Calculated properties

Crystal  Symmetry  Case  Functional  Result
AgMgVF6  Imma  -  DFT-PBE  crystal density 3.49 g/cm³; E_hull (compound itself excluded from the hull) 112 meV atom⁻¹; E_coh 4.47 eV/atom; density of states at the Fermi energy 0.46 per eV per atom
tetragonal In2 Li1 Na1 Po4  I-4  -  r2SCAN+rVV10  crystal density 5.93 g/cm³; E_hull (compound itself excluded from the hull) 42 meV atom⁻¹; E_coh 2.73 eV/atom
Ba3Sr4O7  Immm  -  DFT-r2SCAN  crystal density 5.47 g/cm³; E_hull (compound itself excluded from the hull) 36 meV atom⁻¹; E_coh 5.22 eV/atom
rhombohedral Na1 Ni2 Sb2 Ta1  R3m  -  DFT-PBEsol  crystal density 8.55 g/cm³; density of states at the Fermi energy 0.14 per eV per atom
monoclinic Nd2 O4 S1 Si1  P2/c  -  DFT-PBE  crystal density 5.39 g/cm³; E_hull (compound itself excluded from the hull) -8 meV atom⁻¹
cubic Al4 Sc1 Ta1  F-43m  -  DFT-r2SCAN  crystal density 5.58 g/cm³; E_hull (compound itself excluded from the hull) 44 meV atom⁻¹; E_coh 4.79 eV/atom; density of states at the Fermi energy 0.10 per eV per atom
tetragonal Bi1 La2 O2  I4/mmm  -  r2SCAN+rVV10  crystal density 7.39 g/cm³; E_hull (compound itself excluded from the hull) -104 meV atom⁻¹; E_coh 6.30 eV/atom; density of states at the Fermi energy 0.15 per eV per atom
Ba5H2Se3F10  P1  -  r2SCAN+rVV10  crystal density 5.07 g/cm³; E_hull (compound itself excluded from the hull) 27 meV atom⁻¹; E_coh 4.78 eV/atom
Mn4Co2ZnGa  C2  -  DFT-r2SCAN  crystal density 7.56 g/cm³; E_coh 3.44 eV/atom; density of states at the Fermi energy 0.51 per eV per atom
triclinic Cs1 F12 Na3 Th2  P-1  -  DFT-r2SCAN  crystal density 5.01 g/cm³; E_hull (compound itself excluded from the hull) 22 meV atom⁻¹; E_coh 5.29 eV/atom
tetragonal B3 Mo5  I4/mcm  treated as non-magnetic  DFT-r2SCAN  crystal density 9.05 g/cm³; E_coh 6.21 eV/atom; density of states at the Fermi energy 0.476 per eV per atom
cubic Mg1 Pt1 Sn2  Fm-3m  -  DFT-r2SCAN  crystal density 9.20 g/cm³; E_coh 3.56 eV/atom; density of states at the Fermi energy 0.34 per eV per atom